DFT results

## α-cristobalite SiO2 cut along the (101) plane and hydroxylated to 4.9 Q³ Si–OH groups per nm², etch step (*O)3SiBr + HF(g) + H2O(g) → (*O)2SiBrF + *OH + H2O(g) (HF breaking the Si-O back bond, with H2O as the proton's relay), 1.63 nm² cell
transition-state theory on HSE06-D3(BJ)//r2SCAN+rVV10 with a ωB97M-V cluster correction results
remark: r2SCAN+rVV10 missed its lab check on barriers; the products lie above the transition state
log10(k/s⁻¹) for barrier crossing from the adsorbed state at 25 °C: -12.7
log10(k/s⁻¹) for barrier crossing from the adsorbed state at 250 °C: -2.0
log10(k/s⁻¹) for barrier crossing from the adsorbed state at 600 °C: 3.6

## α-Al2O3 [R-3c, rhombohedral], C–O defect pair (C_Al–O_i), charge -1, C1 symmetry, local vibrational mode: the 3rd highest of 3
RPBE at r2SCAN's lattice results
remark: its lab check passed, but had no case like this
harmonic vibrational frequency: 916 cm-1

## reaction chain-C6* → CCCCC* + C* on Ru/Si-terminated CsCl-type RuSi(110), chain-C6: a chain of bare carbon atoms
rev-vdW-DF2 results
remark: the surface itself rearranges; a much lower path may exist
breaking C–C bond length in the transition state: 2.16 Å
absolute value of the transition-state imaginary frequency, frozen slab: 280 cm-1
Q_ads^TS (Bader, net): -2.95 e
change in forward activation energy on including zero-point energy: -0.06 eV

## amorphous In-Ga-Zn oxide (In:Ga:Zn = 1:1:2), O atom (bonded to 2 In and 2 Zn; 3.71 Å from the defect) at an O vacancy holding two H (charge +2; as one H on metal and a hydroxyl; the missing O was bonded to 1 In and 3 Zn; nearest metals Zn at 2.0 Å, Zn at 2.0 Å, In at 2.1 Å, Zn at 2.4 Å and Zn at 3.6 Å)
r2SCAN meta-GGA results
remark: not checked against measurements; a learned potential made the glass; without the cell's charged background, about 0.2 eV higher per unit of positive charge; with the core hole its sign may differ
initial-state chemical shift of the O 1s binding energy from its mean in the defect-free film: 0.62 eV
ΔEB(O 1s, initial state) with respect to the same site in the defect-free cell: 0.11 eV

## GaLaMg [P-62m, hexagonal], r2SCAN structure
DFT (PBEsol) results
ballistic-limit conductance per cross-sectional area, current crossing the (0001) plane: 0.0956 ×10¹⁵ S/m²
ballistic-limit conductance per cross-sectional area, current crossing the (10-10) plane: 0.0660 ×10¹⁵ S/m²
ballistic-limit conductance per cross-sectional area, current crossing the (11-20) plane: 0.0657 ×10¹⁵ S/m²
ballistic-limit conductance per cross-sectional area, current crossing the (10-11) plane: 0.0924 ×10¹⁵ S/m²

## O-site N dopant in amorphous InGaZnO (In/Ga/Zn = 2/2/1), mean over 3 sites with 2 In + 1 Ga around the replaced O
HSE06 hybrid DFT results
remark: a learned potential made the glass; not checked against measurements, and a related check on crystals missed; a single hole may be bound too weakly
E_CBM - E(+/0): 0.94 eV
E_CBM - E(0/-): 0.81 eV
E(+/0) - E_VBM: 1.75 eV
E(0/-) - E_VBM: 1.88 eV

## substitutional Ag on one Al site 4.7 Å below the Al-terminated θ-CuAl2(001) surface
r2SCAN+rVV10 on rescaled rev-vdW-DF2 geometries results
remark: the same calculation in rev-vdW-DF2 missed its lab check on pure metals
substitution energy of Ag for Al relative to bulk Ag and bulk Al: 0.52 eV

## L12 Rh3Ta, r2SCAN structure
r2SCAN meta-GGA results
⟨vF⟩: 6.47 ×10⁵ m/s